DFT results

Compound	Symmetry	Functional	Result	measured
Pr2O2Te	I4/mmm	r2SCAN shifted to the HSE06 gap	refractive index at long wavelengths 2.48; electronic permittivity 6.13; refractive index at 589 nm 2.65; birefringence at long wavelengths 0.188; birefringence at 589 nm 0.272; onset of direct absorption at 1 per μm 2.96 eV	-
Li₄Hf₃S₈	R3̄m	r2SCAN shifted to the HSE06 gap	refractive index at long wavelengths 2.48; electronic permittivity 6.16; refractive index at 589 nm 2.78; birefringence at long wavelengths 0.244; birefringence at 589 nm 0.472; onset of direct absorption at 1 per μm 2.21 eV	-
Rb₂KNaCl₄	Imma	r2SCAN+rVV10 shifted to the HSE06 gap	refractive index at long wavelengths 1.56; electronic permittivity 2.43; refractive index at 589 nm 1.58; birefringence at long wavelengths 0.001; birefringence at 589 nm 0.002; Abbe number 50	-
benitoite (BaTiSi₃O₉)	-	r2SCAN shifted to the HSE06 gap	refractive index at long wavelengths 1.73; electronic permittivity 2.99; refractive index at 589 nm 1.76; birefringence at long wavelengths 0.018; birefringence at 589 nm 0.022; Abbe number 39	refractive index 1.75 (benitoite, single crystal, at 589 nm, lower of the two principal indices), size of the birefringence 0.047 (benitoite, natural mineral)
Y₂O₂Te	Fddd	r2SCAN shifted to the HSE06 gap	refractive index at long wavelengths 2.45; electronic permittivity 6.00; refractive index at 589 nm 2.58; birefringence at long wavelengths 0.166; birefringence at 589 nm 0.204; onset of direct absorption at 1 per μm 3.44 eV	-
HfGeSe₃	Pnma	r2SCAN+rVV10 shifted to the HSE06 gap	refractive index at long wavelengths 3.00; electronic permittivity 8.98; refractive index at 589 nm 3.74; birefringence at long wavelengths 0.272; birefringence at 589 nm 1.295; onset of direct absorption at 1 per μm 1.45 eV	-
Cu2ZnO4	P-1	r2SCAN shifted to the HSE06 gap	refractive index at long wavelengths 2.86; electronic permittivity 8.20; refractive index at 589 nm 3.59; birefringence at long wavelengths 0.626; birefringence at 589 nm 0.747; onset of direct absorption at 1 per μm 2.02 eV	-
Ac₃ScP₂N₆	P3̄m1	r2SCAN shifted to the HSE06 gap	refractive index at long wavelengths 2.64; electronic permittivity 6.95; refractive index at 589 nm 2.97; birefringence at long wavelengths 0.038; birefringence at 589 nm 0.024; onset of direct absorption at 1 per μm 2.10 eV	-
Li₃(N₂H₄)(BH₄)₃	P2₁	r2SCAN shifted to the HSE06 gap	refractive index at long wavelengths 1.55; electronic permittivity 2.39; refractive index at 589 nm 1.56; birefringence at long wavelengths 0.018; birefringence at 589 nm 0.019; Abbe number 54	-
NiCr₂PaO₈	I4̄m2	r2SCAN+U shifted to the HSE06 gap	refractive index at long wavelengths 2.30; electronic permittivity 5.30; refractive index at 589 nm 2.51; birefringence at long wavelengths 0.208; birefringence at 589 nm 0.264; onset of direct absorption at 1 per μm 2.31 eV	-
La₃YSc₄O₁₂	Pm	r2SCAN shifted to the HSE06 gap	refractive index at long wavelengths 2.03; electronic permittivity 4.12; refractive index at 589 nm 2.07; birefringence at long wavelengths 0.038; birefringence at 589 nm 0.041; Abbe number 42	-
SrLuCuTe₃	Cmcm	r2SCAN+rVV10 shifted to the HSE06 gap	refractive index at long wavelengths 2.86; electronic permittivity 8.20; refractive index at 589 nm 3.25; birefringence at long wavelengths 0.073; birefringence at 589 nm 0.030; onset of direct absorption at 1 per μm 1.99 eV	-
Ba3LaTa3O12	R3m	r2SCAN shifted to the HSE06 gap	refractive index at long wavelengths 2.11; electronic permittivity 4.46; refractive index at 589 nm 2.16; birefringence at long wavelengths 0.055; birefringence at 589 nm 0.058; Abbe number 32	Ba3LaTa3O12 (phase not stated): refractive index 2.161 (at 589 nm, middle principal value)
C₁₂H₇Cl₃	P1̄	r2SCAN+rVV10 shifted to the HSE06 gap	refractive index at long wavelengths 1.87; electronic permittivity 3.51; refractive index at 589 nm 1.94; birefringence at long wavelengths 0.444; birefringence at 589 nm 0.517; Abbe number 18	-
Cs₂SnGeBr₆	Fm3̄m	r2SCAN+rVV10 shifted to the HSE06 gap	refractive index at long wavelengths 2.61; electronic permittivity 6.79; refractive index at 589 nm 2.85; onset of direct absorption at 1 per μm 0.81 eV; calculated onset above band gap 0.04 eV; onset of direct absorption at 10 per μm 1.88 eV	-
Pr6Ti2O6S7	P21/m	r2SCAN shifted to the HSE06 gap	refractive index at long wavelengths 2.51; electronic permittivity 6.28; refractive index at 589 nm 2.71; birefringence at long wavelengths 0.103; birefringence at 589 nm 0.169; onset of direct absorption at 1 per μm 2.37 eV	-
PtSi₆₄	P4̄3m	r2SCAN shifted to the HSE06 gap	refractive index at long wavelengths 3.45; electronic permittivity 11.9; refractive index at 589 nm 3.99; onset of direct absorption at 1 per μm 1.67 eV; calculated onset above band gap 0.95 eV; onset of direct absorption at 10 per μm 2.73 eV	-
Fr₃CuF₆	P1̄	r2SCAN shifted to the HSE06 gap	refractive index at long wavelengths 1.63; electronic permittivity 2.65; refractive index at 589 nm 1.66; birefringence at long wavelengths 0.001; birefringence at 589 nm 0.001; Abbe number 28	-
Cs₂SrVI₆	Fm3̄m	r2SCAN+U+rVV10 shifted to the HSE06 gap	refractive index at long wavelengths 1.88; electronic permittivity 3.54; refractive index at 589 nm 1.93; Abbe number 25; onset of direct absorption at 1 per μm 4.58 eV; calculated onset above band gap 0.92 eV	-
La₃PS₆	Cmc2₁	r2SCAN+rVV10 shifted to the HSE06 gap	refractive index at long wavelengths 2.44; electronic permittivity 5.97; refractive index at 589 nm 2.62; birefringence at long wavelengths 0.054; birefringence at 589 nm 0.038; onset of direct absorption at 1 per μm 2.78 eV	-
Cs₄CdZnPb₂	C2/m	r2SCAN shifted to the HSE06 gap + SOC	refractive index at long wavelengths 3.37; electronic permittivity 11.4; refractive index at 589 nm 2.60; birefringence at long wavelengths 0.830; birefringence at 589 nm 0.467; onset of direct absorption at 1 per μm 0.87 eV	-
CuScS₂	P3m1	r2SCAN shifted to the HSE06 gap	refractive index at long wavelengths 2.84; electronic permittivity 8.08; refractive index at 589 nm 3.21; birefringence at long wavelengths 0.042; birefringence at 589 nm 0.077; onset of direct absorption at 1 per μm 2.68 eV	-
NaNi4(PO4)3	Pnnm	r2SCAN+U shifted to the HSE06 gap	refractive index at long wavelengths 1.70; electronic permittivity 2.88; refractive index at 589 nm 1.72; birefringence at long wavelengths 0.017; birefringence at 589 nm 0.018; Abbe number 48	-
Mg₃VN₃	Cmcm	r2SCAN shifted to the HSE06 gap	refractive index at long wavelengths 3.19; electronic permittivity 10.2; birefringence at long wavelengths 1.862; birefringence at 589 nm 0.735; onset of direct absorption at 1 per μm 1.40 eV; calculated onset above band gap 0.00 eV	-
CuRhF₆	R3̄	r2SCAN shifted to the HSE06 gap	refractive index at long wavelengths 3.60; electronic permittivity 13.0; refractive index at 589 nm 0.19; birefringence at long wavelengths 0.484; birefringence at 589 nm 0.092; onset of direct absorption at 1 per μm 1.09 eV	-
Y₈Cu₇MgO₂₀	P1	r2SCAN shifted to the HSE06 gap	refractive index at long wavelengths 1.94; electronic permittivity 3.78; refractive index at 589 nm 1.99; birefringence at long wavelengths 0.080; birefringence at 589 nm 0.099; Abbe number 26	-
GaPoCl	Pnnm	r2SCAN shifted to the HSE06 gap + SOC	refractive index at long wavelengths 2.72; electronic permittivity 7.38; refractive index at 589 nm 3.24; birefringence at long wavelengths 0.549; birefringence at 589 nm 1.108; onset of direct absorption at 1 per μm 1.62 eV	-
C₁₄H₁₂CuN₈S₂	C2/c	r2SCAN+rVV10 shifted to the HSE06 gap	refractive index at long wavelengths 1.78; electronic permittivity 3.16; refractive index at 589 nm 1.81; birefringence at long wavelengths 0.247; birefringence at 589 nm 0.268; Abbe number 31	-
C₅H₆NO₃P	Pna2₁	r2SCAN+rVV10 shifted to the HSE06 gap	refractive index at long wavelengths 1.71; electronic permittivity 2.91; refractive index at 589 nm 1.74; birefringence at long wavelengths 0.219; birefringence at 589 nm 0.238; Abbe number 33	-
W₂SeS₃	P6̄m2	r2SCAN shifted to the HSE06 gap + SOC	refractive index at long wavelengths 3.37; electronic permittivity 11.3; refractive index at 589 nm 4.00; birefringence at long wavelengths 0.718; birefringence at 589 nm 1.282; onset of direct absorption at 1 per μm 1.86 eV	-
Na₄Sc₃PuS₈	R3̄m	r2SCAN shifted to the HSE06 gap	refractive index at long wavelengths 2.34; electronic permittivity 5.47; refractive index at 589 nm 2.67; birefringence at long wavelengths 0.246; birefringence at 589 nm 0.650; onset of direct absorption at 1 per μm 1.97 eV	-
Na₃Nd₂YS₆	C2/m	r2SCAN shifted to the HSE06 gap	refractive index at long wavelengths 2.22; electronic permittivity 4.95; refractive index at 589 nm 2.34; birefringence at long wavelengths 0.118; birefringence at 589 nm 0.146; Abbe number 14	-